First-principles data

According to DFT (r2SCAN), hexagonal AuGe (gold germanide) (space group P6_3/mmc) (remark: metallic, and in good metals electrons carry most of the heat) has an electronic thermal conductivity by Wiedemann Franz at 300 K (PBEsol) of 33 W/(m K), a bulk over shear modulus of 5.07, a longitudinal sound speed of 3.32 km/s, a transverse sound speed of 1.31 km/s, a mean sound speed of 1.49 km/s, a Debye temperature of 164 K and a minimum lattice thermal conductivity of 0.45 W/(m K).